[PET-OMat-S (machine-learned potential)] AlAuLu (P31m), substitutional In on the Al site (In_Al), site fraction 1/9: energy of substitution = 0.36 eV
[r²SCAN] Ca2Pt2Sn (C2/m), In substituting for Sn, 1 in 6: energy of substitution = 0.19 eV
[PBEsol] ordered Cs0.5K0.5O (C2/c), substitutional Sr on the K site (Sr_K), site fraction 1/8: energy of substitution = -0.45 eV
[OFR2] chalcopyrite cadmium silicon phosphide, substitutional Be on the Cd site (Be_Cd), site fraction 1/8 (remark: doubtful: it includes the strain energy of another functional's geometry): energy of substitution = 0.03 eV
[SevenNet-0 (machine-learned potential)] Hf3Ge2 (P4/mbm), In substituting for Hf (4-fold site), 1 in 18: energy of substitution = 1.23 eV
[vdW-DF-cx] CaAu6Si2 (P4/mmm), Pt substituting for Au (14-fold site), 1 in 24 (remark: doubtful: it includes the strain energy of another functional's geometry): energy of substitution = -0.12 eV
[PET-OMat-S+D3(BJ) (machine-learned potential)] lanthanum stannate (La2Sn2O7) (Fd-3m), substitutional Cu on the Sn site (Cu_Sn), site fraction 1/8: energy of substitution = 5.88 eV
[PBEsol] GaCa2GeAs (P2_1/m), substitutional Sb on the Ge site (Sb_Ge), site fraction 1/6 (remark: doubtful: it relaxed to a cell whose proportions differ from the given one's by over 8%): energy of substitution = -0.43 eV
[r²SCAN] Cu7Si (Fm-3m), As substituting for Si, 1 in 4: energy of substitution = 0.66 eV
[HSE06] stannite-type SnHgCu2Te4, substitutional Rh on the Sn site (Rh_Sn), site fraction 1/4 (remark: doubtful: it includes the strain energy of another functional's geometry): energy of substitution = 1.22 eV
[r2SCAN+D3(BJ)] BN (F-43m), In substituting for B, 1 in 27 (remark: doubtful: it includes the strain energy of another functional's geometry): energy of substitution = 10.34 eV
[HSE06] TaWSe2Te2 (P3m1), S substituting for Se (site 2 of 4), 1 in 12 (remark: doubtful: it includes the strain energy of another functional's geometry): energy of substitution = -0.32 eV
[SevenNet-l3i5 (machine-learned potential)] L12 Ir3Ti (Pm-3m), substitutional Cr on the Ti site (Cr_Ti), site fraction 1/8: energy of substitution = 2.12 eV
[LDA] Bi2In2Cu (C2/c), substitutional Cd on the In site (Cd_In), site fraction 1/12 (remark: doubtful: it includes the strain energy of another functional's geometry): energy of substitution = 0.14 eV
[PBEsol] hexagonal titanium diboride, substitutional Zn on the Ti site (Zn_Ti), site fraction 1/8: energy of substitution = 5.28 eV
[PBEsol] copper nitride (Cu3N) (Pm-3m), substitutional Cl on the N site (Cl_N), site fraction 1/8 (remark: doubtful: two programs disagree under PBEsol): energy of substitution = 0.29 eV
[r2SCAN+SOC] Sn3AlZr5 (P6_3/mcm), substitutional B on the Al site (B_Al), site fraction 1/4: energy of substitution = -0.34 eV
[r²SCAN] Ni3PtSi2 (P4mm), substitutional Ge on the Si site (Ge_Si) (next to 5 Ni and 4 Pt), site fraction 1/8: energy of substitution = 0.81 eV
[LDA] zinc aluminate spinel (Fd-3m), substitutional Hf on the Al site (Hf_Al), site fraction 1/16 (remark: doubtful: it includes the strain energy of another functional's geometry): energy of substitution = 2.42 eV
[WC] CaBiS2Cl (C2/m), Ge substituting for Bi, 1 in 6 (remark: doubtful: it includes the strain energy of another functional's geometry): energy of substitution = 1.11 eV
[HSE06] ordered Mg0.25Hg0.25Zn0.5Se (I-42m), substitutional Bi on the Se site (Bi_Se), site fraction 1/16 (remark: doubtful: it includes the strain energy of another functional's geometry): energy of substitution = 2.92 eV
[r2SCAN+D3(BJ)-ATM] rock-salt ZrC (Fm-3m), Cd substituting for Zr, 1 in 16: energy of substitution = 6.80 eV
[PBEsol] post-perovskite magnesium metagermanate (Cmcm), substitutional Mn on the Mg site (Mn_Mg), site fraction 1/6: energy of substitution = 3.16 eV
[SOGGA11] InHf6N (R-3), substitutional As on the N site (As_N), site fraction 1/4: energy of substitution = 2.96 eV
[r²SCAN] Y5Si3 (P63/mcm), Rh substituting for Si, 1 in 12: energy of substitution = 0.68 eV
[r2SCAN+rVV10] SnCoRhTi (F-43m), substitutional Zn on the Sn site (Zn_Sn), site fraction 1/8 (remark: not the ground state): energy of substitution = 0.27 eV
[PBEsol] Ag3PdLa4 (P4/mmm), substitutional Pt on the Ag site (Pt_Ag) (14-fold site), site fraction 1/12: energy of substitution = -1.69 eV
[HSE06] AuSr2Ge3 (Fmmm), substitutional Ag on the Au site (Ag_Au), site fraction 1/4: energy of substitution = 0.68 eV
[PET-MAD-S 1.6 (machine-learned potential)] SnZnCu2Se3Te (Cm), substitutional P on the Te site (P_Te), site fraction 1/4: energy of substitution = 0.43 eV
[HSE06] Cd5ZnS6 (P31m), Br substituting for S (site 1 of 3), 1 in 18 (remark: doubtful: it includes the strain energy of another functional's geometry): energy of substitution = 1.21 eV
[r²SCAN] InBaSb (Pnma), substitutional Si on the Sb site (Si_Sb), site fraction 1/8: energy of substitution = 1.50 eV
[PBEsol] AlBiF6 (R-3), substitutional Hf on the Bi site (Hf_Bi), site fraction 1/4: energy of substitution = -3.30 eV